SiBr2 adsorbed on Si-terminated TiSi(210) (axes b < c < a) | detailed balance with unit sticking on RPBE//rev-vdW-DF2 (remark: the same calculation in rev-vdW-DF2 missed its lab check on binding energies) | base-10 logarithm of the desorption rate constant in s⁻¹ at 200 °C: 0.5 | base-10 logarithm of the desorption rate constant in s⁻¹ at 300 °C: 3.3 | base-10 logarithm of the desorption rate constant in s⁻¹ at 400 °C: 5.3
AlH3(N(CH3)3) adsorbed on Ru(0001) | detailed balance with unit sticking on r2SCAN+rVV10//rev-vdW-DF2 (remark: the same calculation in rev-vdW-DF2 missed its lab check on binding energies) | base-10 logarithm of the desorption rate constant in s⁻¹ at 200 °C: -32.4 | base-10 logarithm of the desorption rate constant in s⁻¹ at 300 °C: -23.8 | base-10 logarithm of the desorption rate constant in s⁻¹ at 400 °C: -17.7
CH3I adsorbed on Mo(321) | detailed balance with unit sticking on r2SCAN+rVV10//rev-vdW-DF2 (remark: the same calculation in rev-vdW-DF2 missed its lab check on binding energies) | base-10 logarithm of the desorption rate constant in s⁻¹ at 200 °C: 0.1 | base-10 logarithm of the desorption rate constant in s⁻¹ at 300 °C: 2.7 | base-10 logarithm of the desorption rate constant in s⁻¹ at 400 °C: 4.4
SiClI3 adsorbed on Si-terminated IrSi(011) (axes b < a < c) | detailed balance with unit sticking on r2SCAN+rVV10//rev-vdW-DF2 (remark: the same calculation in rev-vdW-DF2 missed its lab check on binding energies; some starts fell apart, so it may be short-lived) | base-10 logarithm of the desorption rate constant in s⁻¹ at 200 °C: 7.6 | base-10 logarithm of the desorption rate constant in s⁻¹ at 300 °C: 9.2 | base-10 logarithm of the desorption rate constant in s⁻¹ at 400 °C: 10.2
PF$_3$ adsorbate on Co(0001) | detailed balance with unit sticking on r2SCAN+rVV10//rev-vdW-DF2 (remark: the same calculation in rev-vdW-DF2 missed its lab check on binding energies) | base-10 logarithm of the desorption rate constant in s⁻¹ at 200 °C: -1.5 | base-10 logarithm of the desorption rate constant in s⁻¹ at 300 °C: 1.6 | base-10 logarithm of the desorption rate constant in s⁻¹ at 400 °C: 3.8
CH$_3$N(CH$_3$)CH$_2$C(CH$_3$)O* on Al/Ni-terminated NiAl(110) | detailed balance with unit sticking on rev-vdW-DF2 (remark: this method missed its lab check on binding energies) | base-10 logarithm of the desorption rate constant in s⁻¹ at 200 °C: 4.2 | base-10 logarithm of the desorption rate constant in s⁻¹ at 300 °C: 7.0 | base-10 logarithm of the desorption rate constant in s⁻¹ at 400 °C: 8.9
CHCCHCCF$_2$ adsorbed on θ-CuAl$_2$(001) with Al termination | detailed balance with unit sticking on RPBE//rev-vdW-DF2 (remark: the same calculation in rev-vdW-DF2 missed its lab check on binding energies) | base-10 logarithm of the desorption rate constant in s⁻¹ at 200 °C: -10.9 | base-10 logarithm of the desorption rate constant in s⁻¹ at 300 °C: -5.6 | base-10 logarithm of the desorption rate constant in s⁻¹ at 400 °C: -1.9
IrCp(CO)2 adsorbed on Ir(211) | detailed balance with unit sticking on RPBE//rev-vdW-DF2 (remark: the same calculation in rev-vdW-DF2 missed its lab check on binding energies; a pose with a barely broken bond is lower; some starts fell apart, so it may be short-lived) | base-10 logarithm of the desorption rate constant in s⁻¹ at 200 °C: -8.9 | base-10 logarithm of the desorption rate constant in s⁻¹ at 300 °C: -4.1 | base-10 logarithm of the desorption rate constant in s⁻¹ at 400 °C: -0.7
HI* on Co/Si-terminated CoSi(100) | detailed balance with unit sticking on RPBE//rev-vdW-DF2 (remark: the same calculation in rev-vdW-DF2 missed its lab check on binding energies) | base-10 logarithm of the desorption rate constant in s⁻¹ at 200 °C: 12.6 | base-10 logarithm of the desorption rate constant in s⁻¹ at 300 °C: 12.9 | base-10 logarithm of the desorption rate constant in s⁻¹ at 400 °C: 13.1
atomic I adsorbed on Si-terminated NbSi2(10-12) | detailed balance with unit sticking on optB88-vdW//rev-vdW-DF2 (remark: the same calculation in rev-vdW-DF2 missed its lab check on binding energies) | base-10 logarithm of the desorption rate constant in s⁻¹ at 200 °C: -15.0 | base-10 logarithm of the desorption rate constant in s⁻¹ at 300 °C: -9.9 | base-10 logarithm of the desorption rate constant in s⁻¹ at 400 °C: -6.4
SiH$_2$I$_2$/TaSi$_2$(10$\bar{1}$2) (Si-terminated) | detailed balance with unit sticking on optB88-vdW//rev-vdW-DF2 (remark: the same calculation in rev-vdW-DF2 missed its lab check on binding energies; some starts fell apart, so it may be short-lived) | base-10 logarithm of the desorption rate constant in s⁻¹ at 200 °C: 5.2 | base-10 logarithm of the desorption rate constant in s⁻¹ at 300 °C: 7.2 | base-10 logarithm of the desorption rate constant in s⁻¹ at 400 °C: 8.5
cyclo[C(CH2CH3)CH2CH2CH2CH] adsorbed on Ni/Si-terminated NiSi(010) (axes b < a < c) | detailed balance with unit sticking on r2SCAN+rVV10//rev-vdW-DF2 (remark: the same calculation in rev-vdW-DF2 missed its lab check on binding energies) | base-10 logarithm of the desorption rate constant in s⁻¹ at 200 °C: -5.0 | base-10 logarithm of the desorption rate constant in s⁻¹ at 300 °C: -0.9 | base-10 logarithm of the desorption rate constant in s⁻¹ at 400 °C: 2.0
Ru(chd)(CO)3 adsorbed on Al-terminated RuAl(100), chd: 1,3-cyclohexadiene | detailed balance with unit sticking on rev-vdW-DF2 (remark: this method missed its lab check on binding energies; an adsorbed state has a lower form, perhaps behind a barrier) | base-10 logarithm of the desorption rate constant in s⁻¹ at 200 °C: 6.6 | base-10 logarithm of the desorption rate constant in s⁻¹ at 300 °C: 8.8 | base-10 logarithm of the desorption rate constant in s⁻¹ at 400 °C: 10.4
SiCl$_3$CH$_3$ adsorbate on the silicon-terminated (111) face of TiSi$_2$ in the C54 structure | detailed balance with unit sticking on rev-vdW-DF2 (remark: this method missed its lab check on binding energies) | base-10 logarithm of the desorption rate constant in s⁻¹ at 200 °C: 12.5 | base-10 logarithm of the desorption rate constant in s⁻¹ at 300 °C: 13.1 | base-10 logarithm of the desorption rate constant in s⁻¹ at 400 °C: 13.4
CH$_4$ adsorbed on Al-terminated γ-TiAl(110) | detailed balance with unit sticking on optB88-vdW//rev-vdW-DF2 (remark: the same calculation in rev-vdW-DF2 missed its lab check on binding energies) | base-10 logarithm of the desorption rate constant in s⁻¹ at 200 °C: 11.2 | base-10 logarithm of the desorption rate constant in s⁻¹ at 300 °C: 11.3 | base-10 logarithm of the desorption rate constant in s⁻¹ at 400 °C: 11.3
MoOI$_2$/Mo$_3$Si(110) (Si-terminated) | detailed balance with unit sticking on optB88-vdW//rev-vdW-DF2 (remark: the same calculation in rev-vdW-DF2 missed its lab check on binding energies) | base-10 logarithm of the desorption rate constant in s⁻¹ at 200 °C: -29.0 | base-10 logarithm of the desorption rate constant in s⁻¹ at 300 °C: -20.6 | base-10 logarithm of the desorption rate constant in s⁻¹ at 400 °C: -14.7